{"compound": "CrB-type LaGa", "system": "(0 1 0) surface plane", "method": "the study of adsorption in BEEF-vdW (on RPBE's structures)", "BEEF-vdW ensemble spread of the O* binding energy [eV]": 0.32}
{"compound": "Hf₅FeSb₂", "space_group": "I4/mcm", "system": "(1 0 0) surface plane", "method": "the study of adsorption in BEEF-vdW (on RPBE's structures)", "BEEF-vdW ensemble spread of the O* binding energy [eV]": 0.33}
{"compound": "ordered Ta₀.₂₅Nb₀.₇₅", "space_group": "Fm3̄m", "system": "(1 1 0) surface plane", "method": "the study of adsorption in BEEF-vdW (on RPBE's structures)", "BEEF-vdW ensemble spread of the O* binding energy [eV]": 0.20}
{"compound": "ScZr4N5", "space_group": "I4/m", "system": "(001) surface", "method": "the study of adsorption in BEEF-vdW (on RPBE's structures)", "BEEF-vdW ensemble spread of the O* binding energy [eV]": 0.40}
{"compound": "SrAg", "space_group": "Pnma", "system": "(1 0 1) surface plane", "method": "the study of adsorption in BEEF-vdW (on RPBE's structures)", "BEEF-vdW ensemble spread of the O* binding energy [eV]": 0.55, "BEEF-vdW ensemble standard deviation of the OOH adsorption energy [eV]": 0.40, "BEEF-vdW ensemble uncertainty in the adsorption energy difference between O and OOH [eV]": 0.29}
{"compound": "Ta₂Cr₂C₃", "space_group": "R3̄m", "system": "(0001) surface plane, slab: large", "method": "the study of adsorption in BEEF-vdW (on RPBE's structures)", "BEEF-vdW ensemble spread of the O* binding energy [eV]": 0.46}
{"compound": "Mn₂Fe₃Al₄", "space_group": "P3̄m1", "system": "(101̄3) surface plane", "method": "the study of adsorption in BEEF-vdW (on RPBE's structures)", "BEEF-vdW ensemble spread of the O* binding energy [eV]": 0.42}
{"compound": "Fe₄RhGa₂", "space_group": "R3̄m", "system": "(0001) surface plane, slab: large", "method": "the study of adsorption in BEEF-vdW (on RPBE's structures)", "BEEF-vdW ensemble spread of the O* binding energy [eV]": 0.19}
{"compound": "Mg₂Pt₅Ge", "space_group": "Pbam", "system": "(2 0 1) surface plane", "method": "the study of adsorption in BEEF-vdW (on RPBE's structures)", "BEEF-vdW ensemble spread of the O* binding energy [eV]": 0.22, "BEEF-vdW ensemble standard deviation of the CO adsorption energy [eV]": 0.17, "BEEF-vdW ensemble uncertainty in the adsorption energy difference between O and CO [eV]": 0.34}
{"compound": "beta-MgPd₃", "system": "(1 1 1) surface plane", "method": "the study of adsorption in BEEF-vdW (on RPBE's structures)", "BEEF-vdW ensemble spread of the O* binding energy [eV]": 0.26, "BEEF-vdW ensemble standard deviation of the OOH adsorption energy [eV]": 0.36, "BEEF-vdW ensemble uncertainty in the adsorption energy difference between O and OOH [eV]": 0.17}
{"compound": "TaNbN", "space_group": "P4/nmm", "system": "(0 0 1) surface plane, slab: large", "method": "the study of adsorption in BEEF-vdW (on RPBE's structures)", "BEEF-vdW ensemble spread of the O* binding energy [eV]": 0.42}
{"compound": "A15 Zr₃Sn", "system": "(1 0 0) surface plane", "method": "the study of adsorption in BEEF-vdW (on RPBE's structures)", "BEEF-vdW ensemble spread of the O* binding energy [eV]": 0.24}